[DFT (r2SCAN)] Hf₂GeSi [No. 38]: calculated band gap with spin-orbit coupling = 0.00 eV
[DFT (r2SCAN)] CoHf₂Ge [No. 38]: calculated band gap with spin-orbit coupling = 0.00 eV
[DFT (r2SCAN)] Ta3Co20B6 [Fm-3m]: calculated band gap with spin-orbit coupling = 0.00 eV
[DFT (r2SCAN)] Cu₃PdLa₂Sb₄ [No. 115]: calculated band gap with spin-orbit coupling = 0.00 eV
[DFT (r2SCAN)] Sn₂Zn₃PtPd [No. 194]: calculated band gap with spin-orbit coupling = 0.00 eV
[DFT (r2SCAN)] Sr2Pt4GeAs3 [P-4m2]: calculated band gap with spin-orbit coupling = 0.00 eV
[hybrid DFT (HSE06)] YSbS [No. 139]: calculated band gap with spin-orbit coupling = 0.00 eV
[r2SCAN+rVV10] InSb₂Te [No. 123]: calculated band gap with spin-orbit coupling = 0.00 eV